formula	symmetry	system	method	result
double perovskite IrMgEu2O6	-	Eu-151 Moessbauer spectrometry	r2SCAN	Eu Mössbauer isomer shift with respect to EuF3 -3.5 mm/s
C9H6EuN3O7	P-1, No. 2	Eu-151 Moessbauer spectrometry	r²SCAN+rVV10	Eu Mössbauer isomer shift with respect to EuF3 0.3 mm/s
Ga3Ni2Eu	Cmcm, No. 63	Eu-151 Moessbauer spectrometry	r2SCAN	Eu Mössbauer isomer shift with respect to EuF3 -8.8 mm/s; Mössbauer quadrupole coupling of europium -13.83 mm/s; electric field gradient Vzz at Eu -11.0 ×10²¹ V/m²; EFG asymmetry parameter η at the Eu site 0.40
Al3GdEuO7	P21, No. 4	Eu-151 Moessbauer spectrometry	r2SCAN	Eu Mössbauer isomer shift with respect to EuF3 -13.4 mm/s; Mössbauer quadrupole coupling of europium -25.71 mm/s; electric field gradient Vzz at Eu -20.5 ×10²¹ V/m²; EFG asymmetry parameter η at the Eu site 0.19
Ag2EuSi2	I4/mmm, No. 139	Eu-151 Moessbauer spectrometry	r2SCAN	Eu Mössbauer isomer shift with respect to EuF3 -9.1 mm/s; Mössbauer quadrupole coupling of europium 6.26 mm/s; electric field gradient Vzz at Eu 4.98 ×10²¹ V/m²; EFG asymmetry parameter η at the Eu site 0.10
Ta6EuO16	Amm2, No. 38	Eu-151 Moessbauer spectrometry	r2SCAN	Eu Mössbauer isomer shift with respect to EuF3 -12.0 mm/s; Mössbauer quadrupole coupling of europium 20.10 mm/s; electric field gradient Vzz at Eu 16.0 ×10²¹ V/m²; EFG asymmetry parameter η at the Eu site 0.27
EuSrCl4	P4/mmm, No. 123	Eu-151 Moessbauer spectrometry	r²SCAN+rVV10	Eu Mössbauer isomer shift with respect to EuF3 -14.8 mm/s; Mössbauer quadrupole coupling of europium 0.24 mm/s; electric field gradient Vzz at Eu 0.187 ×10²¹ V/m²; EFG asymmetry parameter η at the Eu site 0.00
Co3EuO6	C2/m, No. 12	Eu-151 Moessbauer spectrometry	r2SCAN	Eu Mössbauer isomer shift with respect to EuF3 -2.1 mm/s
EuK2F6	Immm, No. 71	Eu-151 Moessbauer spectrometry	r2SCAN	Eu Mössbauer isomer shift with respect to EuF3 8.8 mm/s
Al2EuGe	Pnma, No. 62	Eu-151 Moessbauer spectrometry	r2SCAN	Eu Mössbauer isomer shift with respect to EuF3 -10.0 mm/s
EuCa3Br8	R-3m, No. 166	Eu-151 Moessbauer spectrometry	r²SCAN+rVV10	Eu Mössbauer isomer shift with respect to EuF3 -13.0 mm/s; Mössbauer quadrupole coupling of europium 1.61 mm/s; electric field gradient Vzz at Eu 1.28 ×10²¹ V/m²; EFG asymmetry parameter η at the Eu site 0.00
MnEuTlS3	P21/m, No. 11	Eu-151 Moessbauer spectrometry	r2SCAN	Eu Mössbauer isomer shift with respect to EuF3 -7.9 mm/s; Mössbauer quadrupole coupling of europium -4.10 mm/s; electric field gradient Vzz at Eu -3.26 ×10²¹ V/m²; EFG asymmetry parameter η at the Eu site 0.67
Eu2AgGa7	P-4m2	151Eu Mössbauer spectrum	r2SCAN	Eu Mössbauer isomer shift with respect to EuF3 -10.5 mm/s; Mössbauer quadrupole coupling of europium -4.84 mm/s; electric field gradient Vzz at Eu -3.85 ×10²¹ V/m²; EFG asymmetry parameter η at the Eu site 0.93
EuNi9Ge4	I4/mcm	151Eu Mössbauer spectrum	r2SCAN	Eu Mössbauer isomer shift with respect to EuF3 -8.4 mm/s; Mössbauer quadrupole coupling of europium 1.38 mm/s; electric field gradient Vzz at Eu 1.10 ×10²¹ V/m²; EFG asymmetry parameter η at the Eu site 0.00
BiEu2CaNa3Sb2	Amm2, No. 38	Eu-151 Moessbauer spectrometry	r²SCAN+rVV10	Eu Mössbauer isomer shift with respect to EuF3 -11.6 mm/s; Mössbauer quadrupole coupling of europium 13.67 mm/s; electric field gradient Vzz at Eu 10.9 ×10²¹ V/m²; EFG asymmetry parameter η at the Eu site 0.07
EuBaNaSi3O9	P212121, No. 19	Eu-151 Moessbauer spectrometry	r2SCAN	Eu Mössbauer isomer shift with respect to EuF3 1.9 mm/s